formula  case  functional  remark  result
gaseous TaF2Cl3  name: trichlorodifluorotantalum  ωB97M-V//ωB97X-D3(BJ)  not checked against measurements  vertical ionisation energy (VIE) 12.46 eV; adiabatic ionization potential 10.72 eV; electron affinity at the fixed neutral geometry 1.62 eV; adiabatic electron affinity 2.44 eV; vertical detachment energy of the anion 2.93 eV
gaseous [ZnCl2]2  name: zinc dichloride dimer  r2SCAN-D4//ωB97X-D3(BJ)  this method's mean absolute error is over its lab check's limit  vertical ionisation energy (VIE) 10.29 eV
gaseous GaCp  name: (cyclopentadienyl)gallium  B2GP-PLYP-D3(BJ)//ωB97X-D3(BJ)  not checked against measurements  vertical ionisation energy (VIE) 8.86 eV; adiabatic ionization potential 8.17 eV
gaseous H2Se  name: hydrogen selenide  r2SCAN-D4//ωB97X-D3(BJ)  this method's mean absolute error is over its lab check's limit  vertical ionisation energy (VIE) 9.76 eV
gaseous Cu(NMe2)  name: (dimethylamido)copper  CCSD(T)//ωB97X-D3(BJ)  not checked against measurements  vertical ionisation energy (VIE) 7.08 eV; electron affinity at the fixed neutral geometry 0.78 eV; adiabatic electron affinity 0.83 eV; vertical detachment energy of the anion 0.96 eV
gaseous LaCp2  name: bis(cyclopentadienyl)lanthanum  r2SCAN-D4//ωB97X-D3(BJ)  not checked against measurements  vertical ionisation energy (VIE) 4.68 eV; adiabatic ionization potential 4.72 eV; electron affinity at the fixed neutral geometry 0.40 eV
gaseous IrCp(N2)  name: (cyclopentadienyl)(dinitrogen)iridium  ωB97M-V//ωB97X-D3(BJ)  not checked against measurements  vertical ionisation energy (VIE) 6.75 eV; adiabatic ionization potential 6.56 eV; electron affinity at the fixed neutral geometry 0.90 eV; adiabatic electron affinity 1.13 eV; vertical detachment energy of the anion 1.26 eV
gaseous AlBr3(CO)  name: tribromo(carbonyl)aluminium  r2SCAN-D4//ωB97X-D3(BJ)  not checked against measurements  vertical ionisation energy (VIE) 9.84 eV; adiabatic ionization potential 9.79 eV; electron affinity at the fixed neutral geometry 0.66 eV; adiabatic electron affinity 1.89 eV; vertical detachment energy of the anion 2.86 eV